Calculated properties

With r2SCAN+rVV10, we obtain for Sc4GeS2 (space group Cmcm) a density of 3.90 g/cm³, an energy above competing phases of 30 meV/atom, a cohesive energy of 5.43 eV/atom and a states at Fermi level of 0.64 per eV per atom. Calculations on Li2MgGe (space group Fm-3m) with r²SCAN yield a density of 2.94 g/cm³, an energy above competing phases of 99 meV/atom, a cohesive energy of 2.48 eV/atom and a states at Fermi level of 0.17 per eV per atom. With r2SCAN+U, we obtain for NbWO5 (space group C2/m) a density of 6.12 g/cm³ and an energy above competing phases of 23 meV/atom. Calculations on LiAg3Ti2O6 (space group C2/m) with r²SCAN yield a density of 5.94 g/cm³, an energy above competing phases of -46 meV/atom and a cohesive energy of 5.12 eV/atom. With r²SCAN, we obtain for ScSe2 (space group C2/m) a density of 4.59 g/cm³, an energy above competing phases of 58 meV/atom and a cohesive energy of 4.61 eV/atom. With r2SCAN+U+rVV10, we obtain for Ti4Ge7MoF32 (space group Pm) a density of 3.59 g/cm³ and an energy above competing phases of 55 meV/atom. With r²SCAN, we obtain for Nb3Ru (space group Fm-3m) a density of 9.48 g/cm³, an energy above competing phases of 14 meV/atom, a cohesive energy of 6.61 eV/atom and a states at Fermi level of 0.57 per eV per atom. With r²SCAN, we obtain for Hf3W2NiCu3 (space group I4mm) a density of 13.71 g/cm³, an energy above competing phases of 67 meV/atom, a cohesive energy of 5.91 eV/atom and a states at Fermi level of 0.42 per eV per atom. Calculations on ordered Rb0.5Na0.25Li0.25CaI3 (space group C2/m) with r2SCAN+rVV10 yield a density of 3.71 g/cm³ and a cohesive energy of 3.26 eV/atom. With r2SCAN+rVV10, we obtain for Pb6Y2HfSn2Te13 (space group P-1) a density of 7.02 g/cm³ and a cohesive energy of 3.79 eV/atom. With r²SCAN, we obtain for fcc Co a density of 9.03 g/cm³, an energy above competing phases of 6 meV/atom, a cohesive energy of 4.73 eV/atom and a states at Fermi level of 0.62 per eV per atom. In the lab, it shows a density of 8.8 g/cm³ (fcc, 298 K) and a cohesive energy of 440 kJ/mol (fcc, heat of atomization at 298 K). Calculations on YCu4Al8 (space group I4/mmm) with r²SCAN yield a density of 4.77 g/cm³, an energy above competing phases of -6 meV/atom, a cohesive energy of 4.07 eV/atom and a states at Fermi level of 0.25 per eV per atom. With r²SCAN, we obtain for ordered CaHf0.25Zr0.75S3 (space group R3) a density of 3.47 g/cm³, an energy above competing phases of 34 meV/atom and a cohesive energy of 5.39 eV/atom. With r2SCAN+rVV10, we obtain for Na2GeO3 (space group Cmc21) a density of 3.40 g/cm³, an energy above competing phases of -52 meV/atom and a cohesive energy of 4.46 eV/atom. Experiment gives Na2GeO3 (Cmc21) a density of 3.31 g/cm³ (orthorhombic). Calculations on ScHfRu2 (space group Fm-3m) with r²SCAN yield a density of 10.71 g/cm³, an energy above competing phases of -7 meV/atom, a cohesive energy of 6.51 eV/atom and a states at Fermi level of 0.43 per eV per atom. Calculations on La2NiC (space group Cmcm) with DFT-LDA yield a density of 7.21 g/cm³ and a states at Fermi level of 0.18 per eV per atom. Calculations on In32GaBi31O (space group Pm) with r2SCAN+rVV10 yield a density of 8.67 g/cm³, a cohesive energy of 2.66 eV/atom and a states at Fermi level of 0.233 per eV per atom. Calculations on CsIr3O6 (space group Cmcm) with r²SCAN yield a density of 7.63 g/cm³, an energy above competing phases of 72 meV/atom, a cohesive energy of 4.87 eV/atom and a states at Fermi level of 0.82 per eV per atom. With r2SCAN+rVV10, we obtain for LiAsTeO6 (space group P312) a density of 5.15 g/cm³, an energy above competing phases of 2 meV/atom and a cohesive energy of 4.13 eV/atom. Calculations on ordered Ba0.5Ca1.5Os3Si3 (space group P4mm) with r²SCAN yield a density of 8.25 g/cm³, an energy above competing phases of 16 meV/atom, a cohesive energy of 5.85 eV/atom and a states at Fermi level of 0.50 per eV per atom. Calculations on NiZr19Br19 (space group R-3) with r2SCAN+rVV10 yield a density of 5.65 g/cm³, a cohesive energy of 4.87 eV/atom and a states at Fermi level of 0.155 per eV per atom. Calculations on BaSrRhTaO6 (space group F-43m) with r²SCAN yield a density of 7.76 g/cm³, an energy above competing phases of 19 meV/atom and a cohesive energy of 6.16 eV/atom. Calculations on ScTaBC (space group Cmcm) with r²SCAN yield a density of 8.41 g/cm³, a cohesive energy of 7.14 eV/atom and a states at Fermi level of 0.327 per eV per atom. With r²SCAN, we obtain for Ga2V4O9 (space group P-3c1) a density of 5.43 g/cm³, an energy above competing phases of 20 meV/atom and a cohesive energy of 5.75 eV/atom.